First-principles data

## calciotantite (CaO11Ta4)
r2SCAN results
crystal density: 7.58 g/cm³
energy relative to competing phases: -13 meV per atom
E_coh: 7.29 eV/atom
expt.: density = 7.58 g/cm³ (directly measured density)

## Cu4LuO8Sr2 in Cmmm
r2SCAN results
crystal density: 6.49 g/cm³
energy relative to competing phases: 21 meV per atom
E_coh: 4.98 eV/atom
N(E_F): 0.17 per eV per atom

## kesterite Cu2Se4SiZn
PBEsol results
crystal density: 5.37 g/cm³
energy relative to competing phases: 0 meV per atom
expt.: Cu2Se4SiZn (orthorhombic, Pmn21): density = 5.25 g/cm³ (calculated from lattice parameters)

## Ir3Y in Pbcm
r2SCAN results
crystal density: 15.79 g/cm³
energy relative to competing phases: -3 meV per atom
E_coh: 7.01 eV/atom
N(E_F): 0.76 per eV per atom

## In2(CN2)3 in P63/mcm
r2SCAN+rVV10 results
crystal density: 3.88 g/cm³
E_coh: 5.20 eV/atom

## Bi3Sr5 in P6_3/mcm
r2SCAN+rVV10 results
crystal density: 5.84 g/cm³
energy relative to competing phases: -43 meV per atom
E_coh: 3.27 eV/atom
N(E_F): 0.05 per eV per atom
expt.: density = 5.77 g/cm³ (Mn5Si3 type, X-ray diffraction)

## O3W in P-3
r2SCAN results
crystal density: 6.73 g/cm³
energy relative to competing phases: 5 meV per atom
E_coh: 6.43 eV/atom
expt.: O3W (P21/c): density = 7.16 g/cm³ (specific gravity), cohesive energy = 2439.8 kJ/mol (atomisation enthalpy at 298 K)

## AsBiO4 in P2_1/m
r2SCAN results
crystal density: 6.48 g/cm³
energy relative to competing phases: 7 meV per atom
E_coh: 4.17 eV/atom
expt.: AsBiO4 (phase not stated): density = 7.14 g/cm³

## AlBiTa6 in I4/mmm
r2SCAN results
crystal density: 13.75 g/cm³
energy relative to competing phases: 50 meV per atom
E_coh: 6.77 eV/atom
N(E_F): 0.66 per eV per atom

## HoO4Sb in P-1
r2SCAN+rVV10 results
crystal density: 7.95 g/cm³
energy relative to competing phases: -90 meV per atom

## Al5Cu5O12Si in Pm
r2SCAN+U+rVV10 results
crystal density: 4.98 g/cm³
energy relative to competing phases: 53 meV per atom

## AgHgITe in P2_12_12_1
r2SCAN+rVV10 results
crystal density: 7.01 g/cm³
energy relative to competing phases: 20 meV per atom
E_coh: 2.18 eV/atom

## Os3Re in P6_3/mmc
PBEsol results
crystal density: 22.40 g/cm³
energy relative to competing phases: -17 meV per atom
N(E_F): 0.59 per eV per atom

## GeO3Sn in R-3
r2SCAN results
crystal density: 5.15 g/cm³
energy relative to competing phases: 1 meV per atom
E_coh: 4.80 eV/atom

## In2GaAlO6 in P-1
r2SCAN results
crystal density: 5.82 g/cm³
energy relative to competing phases: 19 meV per atom
E_coh: 5.08 eV/atom

## BrLa3Ni4 in R-3m
r2SCAN results
crystal density: 6.72 g/cm³
energy relative to competing phases: 6 meV per atom
E_coh: 4.62 eV/atom
N(E_F): 1.03 per eV per atom

## Sc2SbSe in Pbam
r2SCAN results
crystal density: 5.15 g/cm³
energy relative to competing phases: -28 meV per atom
E_coh: 4.79 eV/atom
N(E_F): 0.40 per eV per atom

## SrNdGaO4 in Pna21
r2SCAN results
crystal density: 6.59 g/cm³
energy relative to competing phases: 14 meV per atom

## Ca2Hf3Sb6Y in C2/m
r2SCAN results
crystal density: 7.23 g/cm³
energy relative to competing phases: 19 meV per atom
E_coh: 4.48 eV/atom
N(E_F): 0.25 per eV per atom

## Co3Mg in Cmcm
r2SCAN results
crystal density: 6.42 g/cm³
energy relative to competing phases: 227 meV per atom
E_coh: 3.75 eV/atom
N(E_F): 0.65 per eV per atom

## Al9Cu3Ga2O18 in P-1
r2SCAN results
crystal density: 4.55 g/cm³
energy relative to competing phases: 47 meV per atom
E_coh: 5.83 eV/atom

## Ge2Ir3 in Cmcm
r2SCAN results
crystal density: 16.09 g/cm³
energy relative to competing phases: 82 meV per atom
E_coh: 6.01 eV/atom
N(E_F): 0.30 per eV per atom

## pyrochlore O7Pb2Ru2
r2SCAN results
crystal density: 8.77 g/cm³
energy relative to competing phases: 30 meV per atom
E_coh: 4.65 eV/atom
N(E_F): 0.48 per eV per atom

## S13Ta7Te in R3
r2SCAN+rVV10 results
crystal density: 7.02 g/cm³
energy relative to competing phases: 40 meV per atom
E_coh: 5.95 eV/atom
N(E_F): 0.55 per eV per atom

## Eu4Te3 in R-3m
r2SCAN+rVV10 results
crystal density: 6.42 g/cm³
energy relative to competing phases: 63 meV per atom
E_coh: 4.07 eV/atom
N(E_F): 0.46 per eV per atom

## C3Pb3Zr4 in R-3m
r2SCAN results
crystal density: 8.89 g/cm³
E_coh: 6.09 eV/atom
N(E_F): 0.282 per eV per atom

## MgNbRhZn in F-43m
r2SCAN results
crystal density: 7.77 g/cm³
energy relative to competing phases: 126 meV per atom
E_coh: 4.05 eV/atom

## Ge2In3Te6 in R-3m, no spin
r2SCAN+rVV10 results
crystal density: 6.45 g/cm³
E_coh: 3.09 eV/atom
N(E_F): 0.279 per eV per atom

## F6In2NaRb in Pc
r2SCAN+rVV10 results
crystal density: 4.70 g/cm³
energy relative to competing phases: 31 meV per atom
E_coh: 4.02 eV/atom

## MnRh2Ga3 in P-3m1
r2SCAN results
crystal density: 9.35 g/cm³
energy relative to competing phases: 67 meV per atom
E_coh: 4.28 eV/atom
N(E_F): 0.33 per eV per atom

## C15CaSrTh2Y8 in P2/m
PBEsol results
crystal density: 5.59 g/cm³
energy relative to competing phases: 61 meV per atom
N(E_F): 0.39 per eV per atom

## As27Ga26Tl in F-43m
r2SCANh results
crystal density: 5.44 g/cm³
energy relative to competing phases: 8 meV per atom